DFT results

## TiCuSi (titanium copper silicide) (space group P-62m, No. 189)
DFT (r2SCAN) results
formation enthalpy: -0.55 eV atom⁻¹

## Ba-Rh-Sn compound BaRhSn (space group P2_13, No. 198)
DFT (r2SCAN) results
formation enthalpy: -0.64 eV atom⁻¹